DFT results

We ran r²SCAN on B2 Ni1 Rh2 Sc1 in Cccm, no. 66 and found that its density ρ is 7.717 g/cm3, its mean distance to the closest neighbouring atom is 2.276 Å, its lattice parameter a is 5.061 Å, its b-axis lattice constant is 9.104 Å, its c is 6.185 Å and its average distance from Rh to its 4 nearest neighbors is 2.157 Å.
When Al2 Pt5 Zn1 in Cmmm, no. 65 is calculated with r²SCAN, the formation enthalpy is -0.8 eV atom⁻¹.
When C1 Ge2 in I-4m2, no. 119 is calculated with PBEsol, the cell volume per atom is 15 Å³ per atom.
We ran r²SCAN on Br1 Cl1 H2 O2 Pb2 in P3m1, no. 156 and found that its calculated min. direct gap is 3.776 eV.
We ran PBEsol on Ge1 Hf1 Mn1 in P-62m, no. 189 (remark: doubtful: two programs disagree under PBEsol) and found that its spin polarization near the Fermi level is -21.40 % and its highest spin magnetic moment among all atomic sites is 2.264 Bohr magnetons.
We ran rigid-ion Morse (force field) on Ca1 O3 Sr2 in P-3m1, no. 164 (under biaxial strain of +1% in the (0001) plane, other dimensions fixed) and found that its lowest optical-branch frequency at the BZ center (negative for an imaginary mode) is 106.4 1/cm.
When 2H-silicon carbide in P63mc, no. 186 (uniaxial strain ε = -1.5% along [0001]) is calculated with mBEEF, the calculated min. direct gap is 4.508 eV. In experiments on unstrained SiC (3C, F-43m), the smallest direct gap is 6.0 eV (298 K).
When CaPtAl2 in R3m is calculated with PBEsol, the ΘD (elastic) is 328.3 K.